Computed values

When the initial uptake of MoO2Cl2 after the inhibitor pyridine (100 Pa; a full layer wherever it stays) on clean TiN(100) versus amorphous HfO$_2$ with a surface OH density of 6.7 per nm² (P$_{prec}$ = 10 Pa) is calculated with transition-state theory on optB88-vdW//r2SCAN+rVV10 (no better than guessing on published processes) (remark: r2SCAN+rVV10 missed its lab check on sticking probabilities; first steps on ideal surfaces, not a film's selectivity; one patch of a glass that a learned potential made; the limits are for a further step that takes 1 s or no time; this approach missed its lab check on selectivity; uptake on TiN(100) is rough), the lower bound on log10 of the TiN(100):HfO$_2$ uptake-rate ratio at 250 °C is -4.6, the lower bound on log10 of the TiN(100):HfO$_2$ uptake-rate ratio at 400 °C is -7.6, the lower bound on log10 of the TiN(100):HfO$_2$ uptake-rate ratio at 550 °C is -9.4, the upper limit of log10 of the uptake rate on TiN(100) over that on HfO$_2$ at 250 °C is -2.5, the upper limit of log10 of the uptake rate on TiN(100) over that on HfO$_2$ at 400 °C is -3.0 and the upper limit of log10 of the uptake rate on TiN(100) over that on HfO$_2$ at 550 °C is -3.1.